DFT results

## SnPtS2Se2 [P3m1, no. 156], neutral point defect Se_Pt, simulation box of 24 atoms
HSE06@PBE results
remark: doubtful: the step to a band edge, which was taken from another method's bands, may not hold here
calculated largest energy gap near the Fermi level: 0.649 eV
calculated energy separation between the highest filled and lowest empty states: 0.649 eV

## MoSeTe [P3m1, no. 156]
r²SCANh results
calculated largest energy gap near the Fermi level: 0.714 eV
calculated energy separation between the highest filled and lowest empty states: 0.714 eV

## ordered Ge0.8Si0.2 [R-3m, no. 166], point defect Al_Si, sublattice concentration 1/14
r2SCAN results
calculated largest energy gap near the Fermi level: 0.612 eV
calculated energy separation between the highest filled and lowest empty states: 0.000 eV
measured: undoped Ge0.8Si0.2 (alloy, Fd-3m): band gap = 0.86 eV (single crystal)

## B1 lead sulfide, neutral point defect V_Pb, simulation box of 32 atoms
PBEsol results
calculated largest energy gap near the Fermi level: 0.382 eV
calculated energy separation between the highest filled and lowest empty states: 0.000 eV
measured: undoped PbS (galena, Fm-3m): band gap = 0.4 eV

## Hf2ZrSeS5, neutral Hf-on-Zr antisite in a sheet, 36-atom cell
PBE results
calculated largest energy gap near the Fermi level: 1.071 eV
calculated energy separation between the highest filled and lowest empty states: 1.071 eV

## alpha-PbF2 [Pnma], Bi substituting for Pb, 1 in 8
HSE03 results
calculated largest energy gap near the Fermi level: 5.309 eV
calculated energy separation between the highest filled and lowest empty states: 0.000 eV
measured: undoped PbF2 (phase not stated): band gap = 5.8 eV (300 K)

## GeSi2 [C2/m]
PW91 results
calculated largest energy gap near the Fermi level: 0.585 eV
calculated energy separation between the highest filled and lowest empty states: 0.585 eV

## willemite-II silicon nitride, neutral point defect V_N, simulation box of 28 atoms
HSE06 results
calculated largest energy gap near the Fermi level: 2.387 eV
calculated energy separation between the highest filled and lowest empty states: 0.000 eV
net spin magnetization integrated over the cell: 1 Bohr magnetons
largest on-site spin moment: 0.098 Bohr magnetons
measured: undoped Si3N4 (amorphous): band gap = 5.0 eV (stoichiometric)